Simulation summary

[r2SCAN on HSE06 geometries] wurtzite AlN (P63mc), Ca on Al's site next to Ca on Al's site, charge +1, spin 3/2, about C1 symmetry, nucleus: N with 3 Al at 1.90 to 1.94 Å and 1 Ca at 2.22 Å, 3.82 Å from the atom with the most spin (remark: the ground state is unsure): e²Qq/h (¹⁴N) = 4.67 MHz, atomic spin population (Voronoi partitioning) = 0.693 electrons
[r2SCAN] amorphous In-Ga oxide (In:Ga = 1:2), O atom (bonded to 1 In and 2 Ga; 3.49 Å from the defect) at an O vacancy (charge 0; the missing O was bonded to 2 In and 2 Ga; nearest metals In at 1.8 Å, Ga at 2.1 Å, Ga at 2.1 Å, In at 2.6 Å and Ga at 3.3 Å) (remark: such values missed their lab check; a learned potential made the glass): ¹⁷O NMR quadrupolar coupling parameter C_Q = 4.62 MHz, quadrupolar asymmetry parameter η_Q = 0.45
[DLPNO-CCSD(T)/CBS//B3LYP-D4 plus ωB97M-V/SMD solvation] solution-phase reaction S(O)2(OH)(OOH) + GeH2(OH)(GeH3) → H2SO4 + GeH2(OH)(OGeH3) (solvent: water), 1 molar in pure water, molecules treated as undissociated, explicit solvent omitted (remark: checked against only a few measurements): reaction Gibbs energy Δ_rG at 25 °C = -397.9 kJ mol⁻¹
[RPBE//rev-vdW-DF2] CH3CH(CH3)OH* dissociation to CH3CH(CH3)O* + H* on CO/Ru(0001) with 9.8 CO species/nm², supercell area of 1.02 nm² (remark: the barrier may be too high, as the path starts above the reactants' lowest state): E_TS(covered) − E_TS(clean), both relative to the gas phase = 0.95 eV
[r2SCAN] platinum dialuminide (PtAl2) (Fm-3m), B interstitial defect (B_i), most stable, B-for-Pt kick-out, B surrounded by 8 Al, host Pt relaxed off lattice sites: nearest B–Al separation = 2.34 Å, B–vacancy distance (vacancy on the nearest ideal Pt site) = 0.22 Å
[rev-vdW-DF2] uncoated RuAl(110) substrate, ordered monolayer of the phosphonic acid C6H2F5O3P (R-PO(OH)2 → RPO3H* + ½ H2, R = pentafluorophenyl), 2-molecule cell, 3.99 molecules/nm² (remark: not checked against measurements; r2SCAN+rVV10's magnetism here may be an artefact): reaction energy per molecule relative to the uncoated surface and gas-phase molecules (negative = favorable) = -2.34 eV, monolayer formation energy per unit area from the uncoated surface and the gas (negative if favourable) = -9.3 eV/nm², substrate workfunction (WF) before SAM deposition = 4.95 eV
[harmonic transition-state theory on rev-vdW-DF2] the reaction MoOCl* → MoO* + Cl* on Si-terminated Mo3Si(110) precovered with 11.8 O per nm², 1.35 nm² cell (remark: this method missed its lab check on clean surfaces' barriers; the surface itself rearranges; the layer rearranges into a higher form than its reference, and a lower one may exist; the layer has a lower arrangement that the search missed; the barrier may be too high, as the path starts above the reactants' lowest state): log10 k_f(200 °C) in s⁻¹ = -5.5, log10 k_f(300 °C) in s⁻¹ = -2.4, log10 k_f(400 °C) in s⁻¹ = -0.2
[harmonic transition-state theory on optB88-vdW//rev-vdW-DF2] elementary step SiH4* → SiH3* + H* on the Si termination of tetragonal MoSi2(112) at 4.8 nm⁻² Cl precoverage, supercell area of 1.24 nm² (remark: the same calculation in rev-vdW-DF2 missed its lab check on clean surfaces' barriers; the surface itself rearranges; the layer rearranges into a higher form than its reference, and a lower one may exist; the saddle has no imaginary mode on a rigid slab): log10 of the reverse rate constant in s⁻¹ at 300 °C, per site at unit coverages = 5.5
[PBE0-D3(BJ)/SMD//B3LYP-D4] wet step in which water, helped by H3PO4, hydrolyses the Si-O bond of SiH(CH3)2-OSiH3 (silylated oxide or low-k film cluster model) in aqueous solution, 3 extra explicit H2O, [etchant] = 1 M, associative pathway (remark: this method missed its lab check; the change with temperature is unreliable): log10 k (Eyring, per bond, k in s⁻¹, 80 °C, 1 M etchant) = -2.6, log10 k (Eyring, per bond, k in s⁻¹, 160 °C, 1 M etchant) = -1.6
[r2SCAN+rVV10] a single Os adatom on W(110) (remark: this method missed its lab check on metal adatoms): adatom binding energy relative to the free atom (negative = bound) = -7.951 eV
[r2SCAN+rVV10] silanol-terminated SiO2(101) in the α-cristobalite structure, α_OH = 4.9 OH/nm² (single silanols only), reaction O-Fe(C5H5)* + N2H4 → O-Fe(NHNH2)* + CpH (co-reactant's ligand exchange; following O-H* + FeCp2 → O-Fe(C5H5)* + CpH; the grafted Fe is bonded to one O and one OH of the surface), 1.63 nm² supercell: net charge of the reacting Fe atom from Bader analysis of the transition state = 1.26 e, net charge of the reacting N atom from Bader analysis of the transition state = -0.84 e, net charge of the reacting H atom from Bader analysis of the transition state = 0.29 e
[PBE0-D3(BJ)/SMD//B3LYP-D4 with no outer waters] redox couple [GeF2(OH)2(H2O)2] + 2 H⁺ + 2 e⁻ ⇌ [GeF2(H2O)] + 3 H2O (aq) (remark: the same calculation in ωB97M-V/SMD missed its lab check; the method's mean absolute error on like measurements is 0.38 V): E°_red (vs. SHE) = 0.07 V
[r2SCAN] 3.12 cat.% Al + 3.12 cat.% Sc co-doped tetragonal HfO2 (P42/nmc) with compensating O vacancies on 1.56% of O sites, fully relaxed Hf30AlScO63 supercell, one special quasi-random structure (remark: not checked against measurements; the tetragonal cell is distorted, and is tetragonal only on average): average high-frequency dielectric constant ε_∞ = 4.62
[r2SCAN] amorphous In-Ga-Zn oxide (In:Ga:Zn = 1:1:4), O atom (bonded to 1 In and 3 Zn; 3.78 Å from the defect) at interstitial H (charge -1; as a hydroxyl; nearest metals Zn at 2.5 Å, Zn at 2.5 Å, Zn at 2.5 Å, Zn at 2.8 Å and Ga at 3.2 Å) (remark: such values missed their lab check; a learned potential made the glass; it may ionize in a larger cell; metals trap two of the electrons, and in HSE06 such forms are almost never as stable as charge +1): ¹⁷O NMR quadrupolar coupling parameter C_Q = 1.69 MHz, quadrupolar asymmetry parameter η_Q = 0.31
[ωB97X-D3(BJ)] saddle point of the gas-phase TaBr5 + CH3CH(CH3)OH → Ta(CH3CH(CH3)O)Br4 + HBr protolysis step, along the singlet reaction coordinate: forming H–Br bond length = 1.55 Å, Mayer bond order of the forming H-Br bond = 0.70
[RPBE//r2SCAN+rVV10] S adsorbed on clean Nb(110), coverage 9.8 nm⁻², 0.92 nm² supercell (remark: a rebuilt layer, which a real surface needn't reach; r2SCAN+rVV10 missed its lab check on level shifts): surface work function = 4.88 eV, work-function difference, modified minus unmodified surface = 0.49 eV
[detailed balance with unit sticking on r2SCAN+rVV10//rev-vdW-DF2] SiI3CH3 adspecies on the Si termination of Mo5Si3(110) (remark: the same calculation in rev-vdW-DF2 missed its lab check on binding energies): base-10 logarithm of the desorption rate constant in s⁻¹ at 200 °C = 8.7, base-10 logarithm of the desorption rate constant in s⁻¹ at 300 °C = 10.2, base-10 logarithm of the desorption rate constant in s⁻¹ at 400 °C = 11.2
[RPBE] Si-site vacancy at the Si-terminated surface of the ThSi2-type LaSi2(101) slab, top atoms rearranged into the most stable geometry found in the bulk-terminated surface cell (remark: the same calculation in r2SCAN missed its lab check on pure metals' adatoms; a lower path may exist; this form of the face wouldn't be stable in equilibrium): hopping barrier across [010] = 1.58 eV
[ωB97M-V//ωB97X-D3(BJ)] the gas-phase reaction Mo(MeCp)(CO)(NO) + Si(OH)(OSiH3)3 → MoH(OSi(OSiH3)3)(MeCp)(CO)(NO), second reactant: a molecular model of a lone silanol; surface modeled: silica: κ_Eck at 100 °C for the highest-lying TS = 1, κ_Eck at 200 °C for the highest-lying TS = 1, κ_Eck at 300 °C for the highest-lying TS = 1, κ_Eck at 400 °C for the highest-lying TS = 1
[rev-vdW-DF2 on r2SCAN+rVV10 geometries] non-crystalline As2Se3, reaction As-Se + NH3 → As-NH2 + H-Se of one molecule with one As-Se bond, at a typical As–Se–As linkage of 94°, breaking bond 2.41 Å, target As bonded to 3 Se, leaving Se to 2 As (remark: barely checked against measurements; a learned potential made the glass; probably about 0.2 eV too low, to judge by coupled cluster on molecules; a higher saddle may lie on the way): transition-state energy relative to the gas-phase molecule and pristine glass = 1.39 eV
[PBEsol] scandium trialuminide (Al3Sc) (Pm-3m), Ar randomly substituted for Sc, concentration 23% on the scandium sublattice, 5.8 per 100 sites overall (remark: many defects may have changed form on relaxing): minimum Ar–Ar nearest-neighbor distance = 2.73 Å, d_min(Ar–Sc) = 3.29 Å, d_min(Ar–Al) = 2.36 Å, minimum Sc–Sc nearest-neighbor distance = 3.72 Å, d_min(Sc–Al) = 2.75 Å, minimum Al–Al nearest-neighbor distance = 2.46 Å
[G0W0@ωB97X-D3(BJ)//ωB97X-D3(BJ)] gaseous IrMeF3, name: trifluoro(methyl)iridium (remark: not checked against measurements; a ground state's spin is unsure): binding energy of occupied level 13, counted from the highest, with levels of like energy grouped = 15.3 eV, binding energy of occupied level 14, counted from the highest, with levels of like energy grouped = 15.4 eV, binding energy of occupied level 15, counted from the highest, with levels of like energy grouped = 15.8 eV, binding energy of occupied level 16, counted from the highest, with levels of like energy grouped = 15.8 eV, binding energy of occupied level 17, counted from the highest, with levels of like energy grouped = 16.0 eV, binding energy of occupied level 18, counted from the highest, with levels of like energy grouped = 16.2 eV
[r2SCAN on PBEsol geometries] CuAl2 (I4/mcm), randomly placed interstitial F atoms, 11.9 per 100 lattice sites (remark: a cell changed shape, which a film might not allow): approximate relative contribution of copper to the PDOS at E_F = 55 %, approximate relative contribution of aluminum to the PDOS at E_F = 44 %, approximate relative contribution of fluorine to the PDOS at E_F = 2 %
[PBEsol] layered hexagonal (held flat) AlN with Ca on 16.7% of the cation sites and Ti on 16.7% of the cation sites, clamped to the wurtzite phase's (0001) plane at -3% biaxial strain, one quasi-random Al32Ca8Ti8N48 cell (remark: not checked against measurements): lattice parameter a = 3.157 Å, c-axis lattice constant = 4.843 Å
[HSE06] In vacancy near the Al2O3/cation-terminated In0.5Ga0.5As(001) interface, 3.3 Å into the In0.5Ga0.5As from interface 2, the lower cation-terminated (001) face of In0.5Ga0.5As against Al2O3, at a site bonded to 4 As (remark: one site in one model; the defect moves or rebonds away from this site; includes a wider rearrangement of the stack; not converged with the cell's size; this method missed its lab check; includes rebonding): mass-weighted atomic displacement on charge capture or emission, ΔQ (+3/-1) = 37.6 amu^½ Å
[r2SCAN+rVV10] one Pt adatom on strained Au(111) (ε_xx = ε_yy = +1.5%): shortest adatom–Au bond length at the global-minimum site = 2.58 Å, height above the topmost atom of the clean surface at the most stable adsorption site = 1.73 Å, Bader charge at the most stable site = -0.15 e, abs(m_s) of the adatom from Hirshfeld partitioning, lowest-energy adsorption site = 0.00 μ_B, hcp-site energy referenced to the fcc site = 0.147 eV
[binary-encounter-Bethe (BEB) theory on G0W0 levels//ωB97X-D3(BJ)] gaseous Cu(OH)(Me-amd), name: (N,N'-dimethylacetamidinato)(hydroxo)copper (remark: not checked against measurements): electron-impact total ionization cross section (TICS) at 8 eV = 0.00222 Å², electron-impact total ionization cross section (TICS) at 10 eV = 0.329 Å², electron-impact total ionization cross section (TICS) at 12 eV = 1.06 Å², electron-impact total ionization cross section (TICS) at 15 eV = 2.68 Å², electron-impact total ionization cross section (TICS) at 20 eV = 6.61 Å², electron-impact total ionization cross section (TICS) at 30 eV = 12.6 Å²
[r2SCAN] CuAu-I Ga0.5Al0.5As, substitutional Re impurity at the Ga site (ReGa), ordered alloy: Bader charge of the Re atom in charge state +2 = 0.58 e, Bader charge of the Re atom in charge state +1 = 0.51 e, Bader charge of the Re atom in charge state 0 = 0.42 e, Bader charge of the Re atom in charge state -1 = 0.33 e
[HISS] C-type yttrium(III) oxide, substitutional Hf impurity at the Y site (HfY), at the Y site with 6 O neighbors (average distance 2.28 Å), spin moment 0 μB in the +1 charge state and 1 μB in the 0 charge state, with the +1 charge state in a metastable structure (remark: this method missed its lab check): (+1/0) donor level above the valence band = 5.86 eV, donor ionization energy (+1/0) = 0.56 eV
[r2SCAN] silicon carbide (SiC) (F-43m), substitutional N on the Si site at the Si core of a Lomer dislocation, Burgers vector 1/2⟨110⟩, line along ⟨110⟩, glide plane (001), core structure: 5/7 ring, one defect per 12.3 Å of line (remark: the crystal between the cell's cores is strongly sheared): N nearest-neighbour distance at the dislocation core (q = +1) = 1.59 Å, q_Löwdin(N) at the dislocation core, defect charge q = +1 = -0.14 e, distance of the lowest-energy site from the dislocation core centre, charge state +1 = 2.6 Å, excess Voronoi volume, in the undecorated dislocation core, of the lowest-energy site for defect charge +1 = 13.5 %
[r2SCAN] amorphous In-Ga-Zn-O (In:Ga:Zn = 10:1:1), O atom (bonded to 2 In and 1 Ga; 3.69 Å from the defect) at an O vacancy (charge +2; the missing O was bonded to 2 In and 1 Ga; nearest metals Ga at 2.1 Å, In at 2.4 Å, In at 2.4 Å, Zn at 2.9 Å and In at 3.5 Å) (remark: such values missed their lab check; a learned potential made the glass): ¹⁷O NMR quadrupolar coupling parameter C_Q = 5.81 MHz, quadrupolar asymmetry parameter η_Q = 0.37
[ωB97M-V//ωB97X-D3(BJ)] gas-phase ligand exchange MoO2(acac)2 + SiH2I2 → MoO2(acac)I + SiH2IOC(CH3)(CHC(CH3)(O)), acac: acetylacetonate: κ_Eck at 100 °C for the highest-lying TS = 1, κ_Eck at 200 °C for the highest-lying TS = 1, κ_Eck at 300 °C for the highest-lying TS = 1, κ_Eck at 400 °C for the highest-lying TS = 1